Simulation summary

When the etch step (*O)2SiF2 + NF3(g) → (*O)SiF3 + *ONF2 (NF3 breaking the Si-O back bond) on a-SiO₂ with 4.1 F atoms/nm² (at the Si atom initially bonded to two F (1.56, 1.58 Å) and two O (1.60, 1.61 Å), 1.61 Å bond cleaved, 1.45 nm² surface cell) is calculated with HSE06-D3(BJ)//r2SCAN+rVV10 with a CCSD(T) cluster correction (remark: not checked against measurements; one patch of a glass that a learned potential made; one site of one small amorphous model; the surface is metastable, as it has a lower form), the binding energy of the reactant to the surface (negative if bound) is -0.20 eV and the ΔE_rxn from isolated reactants to product is -0.29 eV.
When the reaction N-SiH(NMe2)2* + NH2 → N-SiH(NMe2)(NMeCH2)* + NH3 (hydrogen abstraction by a radical; following N-H* + SiH(NMe2)3 → N-SiH(NMe2)2* + HNMe2; the grafted Si is bonded to one NH of the surface) on β-Si₃N₄(0001) with respective NH₂ and NH surface densities of 6.0 and 6.0 nm⁻² (in-plane supercell area of 1.50 nm²) is calculated with RPBE//r2SCAN+rVV10 (remark: not checked against measurements; no other adsorption site was searched), the initial-state adsorption energy ΔE_ads (negative if energetically favourable) is -0.06 eV.
When the etch step (*Ge)GeCl3 + HCl(g) → *GeH + GeCl4(g) (HCl breaking the last Ge-Ge back bond) on Ge(111) surface with each topmost Ge atom bonded to one H atom (simulation cell of 1.25 nm²) is calculated with rev-vdW-DF2//r2SCAN+rVV10 (remark: not checked against measurements), the binding energy of the reactant to the surface (negative if bound) is -0.24 eV, the reaction energy ΔEr (free reactants → free products) is 0.51 eV, the reaction energy before product desorption (relative to isolated reactants) is 0.30 eV and the desorption energy of the gas-phase product is 0.21 eV.
We ran rev-vdW-DF2//r2SCAN+rVV10 on the etch step (*Si)2(*SiI)SiI + HF(g) → (*Si)2SiIF + *SiHI (HF breaking the Si-Si dimer bond) on iodine-passivated Si(100)-2×1 surface with one iodine atom on each dimer atom (simulation cell of 1.18 nm²) (remark: not checked against measurements; includes the strain of a crowded layer) and found that its binding energy of the reactant to the surface (negative if bound) is -0.21 eV and its ΔE_rxn from isolated reactants to product is 0.22 eV.
We ran rev-vdW-DF2//r2SCAN+rVV10 on the etch step CF4(g) → CF3 (on 1 Al and 1 O) + F (on 1 Al) (CF4 breaking its C-F bond) on bare a-Al₂O₃ (simulation cell of 1.11 nm²) (remark: not checked against measurements; one patch of a glass that a learned potential made) and found that its binding energy of the reactant to the surface (negative if bound) is -0.22 eV and its ΔE_rxn from isolated reactants to product is -2.29 eV.